Crystal	Symmetry	Case	Functional	Result	experimental value
trigonal Ir₂Ni	P-3m1	+2% uniaxial strain along [11-20], other dimensions held	DFT-PBEsol	net magnetization 0.04 μ_B/atom	-
triclinic NiSe₆Br₂	P-1	-	DFT (LDA)	average volume per atom 23.4 A^3/atom	-
monoclinic PbCl₂ (plumbous chloride)	P2₁/m	-	WC	calculated smallest direct gap 3.601 eV	PbCl2 (orthorhombic, Pnma): band gap 4.88 eV (298 K)
monoclinic In₂SSe₂	Cm	-	r2SCANh	calculated bandgap energy 1.80 eV	-